Computed values

Within DFT-PBE, Co3Ni4Cu (space group P4mm) is found to have a density of states within about 0.2 eV of the Fermi level of 1.225 states/eV per atom, a spin polarisation near the Fermi level of -72.67 % and a largest spin moment on one atom of 1.735 μB.
Within DFT (LDA), full-Heusler Co2FeAl (remark: doubtful) is found to have a density of states within about 0.2 eV of the Fermi level of 0.284 states/eV per atom and a spin polarisation near the Fermi level of 51.07 %.
Within DFT-PBE, hexagonal Os (osmium) (space group P6_3/mmc, no. 194) (at 4 gigapascals) is found to have a density of states within about 0.2 eV of the Fermi level of 0.593 states/eV per atom, a mean Fermi velocity of 7.771 10⁵ m/s, a Drude plasma energy (mean over directions) of 8.433 eV, a Drude plasma energy (in the basal plane) of 7.948 eV, a Drude plasma energy (along c) of 9.329 eV and a resistivity times mean free path, ρλ (mean over directions) of 5.554 10⁻¹⁶ Ω m².
TeSe3 (space group P4/mmm) (+1.6% uniaxial strain along [001], other dimensions held) was studied in DFT (r2SCAN), where its density of states within about 0.2 eV of the Fermi level equals 0.524 states/eV per atom and its uniaxial stress, positive in tension equals 1.659 GPa.